DFT results

transition-state theory on RPBE with r2SCAN+rVV10's prefactor gives a single Sb adatom at a close-packed step of Al(100) (remark: the same calculation in r2SCAN+rVV10 missed its lab check on barriers) a rate per path of hopping on the terrace (25 °C) of 88 s⁻¹, a rate per path of hopping on the terrace (100 °C) of 10000 s⁻¹, a rate per path of hopping on the terrace (250 °C) of 2.4e+06 s⁻¹ and a rate per path of hopping on the terrace (400 °C) of 5e+07 s⁻¹.